DFT results

At the PET-OMat-S (machine-learned potential) level, a neutral La-on-Y antisite in LaY2Cu2Al7 [C2/m] (36-atom cell, from the pure elements) shows a formation energy of 0.34 eV.
According to revTPSS, neutral antisite sulfur on the tin sublattice (next to 4 S and 2 Se) in ordered SnS$_{0.75}$SeTe$_{0.25}$ [Pm, No. 6] (24-atom supercell, referenced to the pure elements) (remark: doubtful: it includes the strain energy of another functional's geometry) has a formation energy of 2.97 eV.
At the DFT (r2SCAN) level, a neutral Tl vacancy in Na2AgTlF6 [R3] (40-atom cell, from the pure elements) shows a formation energy of 4.09 eV.
At the PBEsol+D3(BJ) level, a neutral arsenic vacancy in Au$_3$K$_3$As$_2$ [R-3m, No. 166] (32-atom supercell, referenced to the pure elements) (remark: doubtful: it includes the strain energy of another functional's geometry) shows a formation energy of 2.36 eV.
According to hybrid DFT (HSE06), a neutral tungsten vacancy in WInO$_4$F [C2/m, No. 12] (42-atom supercell, referenced to the pure elements) has a formation energy of 18.29 eV.
According to hybrid DFT (HSE06), a neutral zinc vacancy in InZnPd$_2$ [P4/mmm, No. 123] (32-atom supercell, referenced to the pure elements) (remark: doubtful: it includes the strain energy of another functional's geometry) has a formation energy of 1.70 eV.
At the r2SCAN-L level, neutral antisite yttrium on the lanthanum sublattice (site 1 of 3) in Y$_3$La$_5$S$_8$ [R-3m, No. 166] (32-atom supercell, referenced to the pure elements) (remark: doubtful: it includes the strain energy of another functional's geometry) shows a formation energy of 0.28 eV.
At the GAM level, a neutral titanium vacancy (site 2 of 5) in Mo$_3$Ti$_5$N$_4$ [Pmm2, No. 25] (24-atom supercell, referenced to the pure elements) (remark: doubtful: it includes the strain energy of another functional's geometry) shows a formation energy of 3.46 eV.
According to hybrid DFT (HSE06), a neutral gold vacancy in CuAuBa [P-6m2, No. 187] (24-atom supercell, referenced to the pure elements) (remark: doubtful: it includes the strain energy of another functional's geometry) has a formation energy of 1.53 eV.
At the optPBE-vdW level, neutral nitrogen at an interstitial site in Ni$_5$Pt$_5$Co$_2$ [C2/m, No. 12] (36-atom supercell, referenced to the pure elements) (remark: doubtful: it includes the strain energy of another functional's geometry) shows a formation energy of 1.55 eV.
According to PET-OMat-S (machine-learned potential), a neutral platinum vacancy (next to 4 Pt and 8 Rh) in Pt$_3$Rh$_2$ [I4/mmm, No. 139] (45-atom host supercell, Rh-rich regime) has a formation energy of 1.32 eV.
At the hybrid DFT (HSE06) level, a neutral silicon vacancy in WTi$_2$Si$_2$ [P4/mbm, No. 127] (30-atom supercell, referenced to the pure elements) (remark: doubtful: it includes the strain energy of another functional's geometry) shows a formation energy of 3.41 eV.